DFT results

A 2D slab of SnGeSe₄ was studied in r²SCAN+SOC, where its electronic density of states near the Fermi level (within about 0.4 eV) equals 0.118 states/eV per atom. Within r2SCAN, the (100) facet of orthorhombic LaPtGa₂ in Cmcm, orthorhombic (film thickness 8.7 Å) is found to have a calculated bandgap of 0.00 eV. Within LDA, a neutral Pd self-interstitial in trigonal PdNiCuIn₂ in P3m1, trigonal (30-site supercell, all Δμ = 0 relative to the elemental phases) (remark: doubtful: it includes the strain energy of another functional's geometry) is found to have a defect formation enthalpy ΔHf of -1.82 eV. The (11-20) surface of Ag6Al in R-3 (7.6 Å film) was studied in MS0, where its electronic density of states near the Fermi level (within about 0.2 eV) equals 0.360 states/eV per atom.